Simulation summary

BaLa2O2F4 (I4/mmm) / r2SCAN+rVV10 / E$_{ST}$(h⁺) 0.74 eV / self-trapped hole level depth 2.13 eV / activation energy for hole hopping 0.00 eV
KLiZnO$_2$ (C2/m) / HSE06+D3 / volume 12.7 Å³ per atom
Hg$_5$In$_2$Te$_8$ (I-4m2) / DFT (PBE) / volume 36.9 Å³ per atom
(100) ThN$_2$H$_2$ surface (P2$_1$/m) / r2SCAN+rVV10 / surface energy γ 0.39 J/m²
GaP, doped with 10^17.7 cm⁻³ Be, grown at 700 °C with anion share 0.7 and 10^−2 bar of hydrogen, annealed at 500 °C / VASP (PBEsol with hybrid band edges) / log₁₀ of the valence-band hole concentration in cm⁻³ 17.63 / acceptor energy level 0.0392 eV / supersaturation in energy terms -0.251 eV
PbZrF$_6$ (Cmme) / r2SCAN meta-GGA / density 6.07 g/cm³ / ΔE vs. competing phases -10 meV per atom / atomization energy per atom 5.25 eV/atom; vs measured: density 5.9 g/cm³
Rb$_2$GeTeO$_6$ (R3), gap: HSE06, wavelength: 589, thickness: 500 / HSE06, changed by as much as spin-orbit coupling changes PBE's / calculated band gap including spin-orbit coupling 4.58 eV
Li$_2$HgO$_2$ (I4/mmm) / HSE06 hybrid DFT / calculated bandgap 2.08 eV
wulfenite (PbMoO4) (I41/a) / r2SCAN meta-GGA / ion-clamped dielectric constant (r²SCAN) 4.91
BaZnGeO$_4$ (P6$_3$) / r2SCAN+rVV10 / density 5.19 g/cm³ / ΔE vs. competing phases 18 meV per atom / atomization energy per atom 5.06 eV/atom
Ca$_3$AlN$_3$ (Pnma) / r2SCAN meta-GGA / volume 14.2 Å³ per atom
MgTiF$_6$ (R-3) / r2SCAN meta-GGA / E$_{ST}$(h⁺) 1.78 eV / self-trapped hole level depth 4.17 eV